Task: estimate the optB88-vdW//rev-vdW-DF2 result for the reaction MoO2* → MoO* + O* on Mo(110) (remark: this method puts whole depositions too far uphill).
Answer: reaction energy for separately adsorbed reactants and products -0.01 eV

Task: estimate the rev-vdW-DF2//r²SCAN+rVV10 result for the reaction Ta(NtBu)(NMe2)3 → Ta(NtBu)(NMe2)2* + NMe2* (Ta(NtBu)(NMe2)3 = (tert-butylimido)tris(dimethylamido)tantalum) at a full inhibitor layer of butanethiol (bound by BuSH → C4H9* + S* + ½ H2; 2.7 per nm²), less one molecule per cell, on bare W(110) (1.48 nm² cell) (remark: not checked against measurements; the inhibitors move aside, over an unknown barrier).
Answer: energy change of reaction from isolated reactants to adsorbed products -0.91 eV

Q: What does HSE06-D3(BJ)//r²SCAN+rVV10 with a CCSD(T) cluster correction give for the reaction O-AlMe2* + OH → O-AlMe(OH)* + Me (ligand's substitution by a radical; following O-H* + AlMe3 → O-AlMe2* + CH4; the grafted Al is bonded to one O and one OH of the surface) on (101) surface of α-cristobalite SiO$_2$ with 4.9 Q³ silanols per nm² (slab area 1.63 nm² per cell) (remark: not checked against measurements)?
A: The reaction energy with reactants and products at infinite separation is -2.30 eV, the reaction energy from isolated reactants to adsorbed products (before desorption) is -2.49 eV and the desorption energy of the gas-phase product is 0.19 eV.

Task: estimate the optB88-vdW//r²SCAN+rVV10 result for the reaction Hf(MeCp)2Me(OMe) → C14H19HfO* + H* (by C-H scission; Hf(MeCp)2Me(OMe) = methoxo(methyl)bis(methylcyclopentadienyl)hafnium) at a full inhibitor layer of ethanol (bound by EtOH → C2H5O* + ½ H2; 5.7 per nm²) on pristine Ru(0001) (simulation cell cross-section 1.57 nm²) (remark: not checked against measurements).
Answer: energy change of reaction from isolated reactants to adsorbed products 0.65 eV

Task: estimate the rev-vdW-DF2 result for the reaction Rh(cod)(Cp)* → Rh(cyclo[CCHCHCHCH])(cod)* + H* on Rh(111) (cod: 1,5-cyclooctadiene) (remark: this method puts whole depositions too far uphill).
Answer: reaction energy for separately adsorbed reactants and products -1.94 eV

Q: What does HSE06-D3(BJ)//r²SCAN+rVV10 give for the etch step (*Si)SiF3 → *SiF + SiF2(g) (SiF2 leaving) on H-terminated Si(111) with one H per top-layer Si atom (1.15 nm^2 surface supercell) (remark: r2SCAN+rVV10 missed its lab check on desorption)?
A: The net reaction energy after product desorption is 2.41 eV and the product desorption energy is 0.35 eV.

Q: What does ωB97M-V//r²SCAN+rVV10 give for the reaction Si2H6 → SiH2(SiH3)* + H* (opening one of the surface's Si-Ge bonds) on Si0.5Ge0.5(100)-(2×1), with one Cl on each dimer atom (1.22 nm² cell) (remark: not checked against measurements; one random arrangement of the alloy)?
A: The energy of the adsorbed products relative to the separated reactants, with surface annealing is 0.09 eV.

Task: estimate the RPBE//rev-vdW-DF2 result for decomposition of adsorbed Ti(CH$_3$)(NH$_2$)Cl$_3$ to adsorbed Ti(CH$_3$)Cl$_3$ and adsorbed NH$_2$ on N/Ti-terminated TiN(100) (remark: this method puts whole depositions too far uphill).
Answer: reaction energy for separately adsorbed reactants and products 0.26 eV

Q: What does rev-vdW-DF2 give for the reaction Mo((CH3)3CN)2(N(CH3)2)N* → Mo((CH3)3CN)2(N(CH3)2)* + N* on Mo/N-terminated β-Mo2N(001) (remark: this method puts whole depositions too far uphill; the program warned about an electronic state)?
A: The reaction energy for separately adsorbed reactants and products is -0.17 eV.

Q: What does rev-vdW-DF2//r²SCAN+rVV10 give for the reaction Mo(CO)6 → Mo(CO)5* + CO on amorphous HfO$_2$ film surface with an areal OH density of 6.7/nm² (simulation cell cross-section 1.19 nm²) (remark: not checked against measurements; one patch of a glass that a learned potential made)?
A: The energy change of reaction from isolated reactants to adsorbed products is 0.03 eV, the reaction energy between isolated reactants and isolated products is 0.28 eV and the desorption energy of the gaseous by-product is 0.26 eV.

Q: What does RPBE//r²SCAN+rVV10 give for the reaction MoOCl4 → MoOCl3* + Cl* on bare Pnma-NiSi(010) (b < a, c) (simulation cell cross-section 1.13 nm²) (remark: not checked against measurements; a structure isn't fully relaxed; the slab has a lower form)?
A: The energy of the adsorbed products relative to the separated reactants, with surface annealing is -2.55 eV.

Task: estimate the r²SCAN+rVV10 result for the reaction Ru(tmm)(CO)3 → Ru(CO)3* + tmm* (Ru(tmm)(CO)3 = tricarbonyl(trimethylenemethane)ruthenium) at a full inhibitor layer of aniline (bound by aniline → C6H6N* + ½ H2; 5.4 per nm²), less one molecule per cell, on pristine Cu(111) (simulation cell cross-section 1.48 nm²) (remark: not checked against measurements).
Answer: energy change of reaction from isolated reactants to adsorbed products 1.27 eV

Task: estimate the rev-vdW-DF2 result for the dissociation of BN(C(CH$_3$)(NCH$_3$))(CH$_3$)* into Me-amd* and B* on the Ni(111) surface (Me-amd: N,N'-dimethylacetamidinate) (remark: not checked against measurements).
Answer: reaction energy for separately adsorbed reactants and products 1.29 eV

Q: What does r²SCAN+rVV10//rev-vdW-DF2 give for the reaction Ru(Me-amd)2* + H* → Ru(Me-amd)* + HMe-amd* on Al-terminated RuAl(100) (HMe-amd: N,N'-dimethylacetamidine, Me-amd: N,N'-dimethylacetamidinate) (remark: this method puts whole depositions too far uphill)?
A: The reaction energy for separately adsorbed reactants and products is 0.76 eV.

Q: What does RPBE//rev-vdW-DF2 give for the reaction IrO(chd)* → Ir(chd)* + O* on Ir(111) (chd: 1,3-cyclohexadiene) (remark: this method puts whole depositions too far uphill)?
A: The reaction energy for separately adsorbed reactants and products is -0.73 eV.

Task: estimate the optB88-vdW//rev-vdW-DF2 result for the surface reaction cyclo[CH(O)CHCHCHCH](a) → CHCHCHCHCHO(a) on the Co(0001) facet (remark: not checked against measurements).
Answer: reaction energy for separately adsorbed reactants and products -0.18 eV

Q: What does rev-vdW-DF2//r²SCAN+rVV10 give for the ligand transfer F* + SiCl4 → Cl* + SiFCl3, which hands Cl to a top La atom (originally bonded to 9 F; already with 2 Cl in place of as many F) on LaF$_3$(0001) (1.33 nm^2 surface supercell) (remark: not checked against measurements; other bonds change too)?
A: The ΔE (separated reactants → separated products) is -0.49 eV, the reaction energy from the separated reactants to the adsorbed products, before desorption is -1.00 eV and the product desorption energy is 0.52 eV.

Q: What does r²SCAN+rVV10 give for the etch step *OH + *OH → *O + H2O(g) (H2O forming from OH and a neighbouring OH; once the site has reacted with 2 HCl) on bare α-Al2O3(0001) (1.37 nm² cell) (remark: not checked against measurements; other bonds change too; the initial surface may have a lower form)?
A: The energy change of the step to separated products, at the best site found is 2.81 eV.

Task: estimate the RPBE//rev-vdW-DF2 result for Al(CH$_3$CH(CH$_2$)CH$_3$)2(Cp)* → Al(CH$_3$CH(CH$_2$)CH$_3$)2* + (Cp)* on the Al/Ni-terminated NiAl(110) surface (remark: this method puts whole depositions too far uphill).
Answer: reaction energy for separately adsorbed reactants and products -0.56 eV

Task: estimate the HSE06-D3(BJ)//r²SCAN+rVV10 result for the reaction aniline → NHPh* + H* (by N-H scission, opening one of the surface's Si-N bonds) on β-Si$_3$N$_4$(0001) terminated with 6.0 Cl/nm² and 6.0 NH/nm² (simulation cell cross-section 1.50 nm²) (remark: not checked against measurements).
Answer: energy change of reaction from isolated reactants to adsorbed products 0.94 eV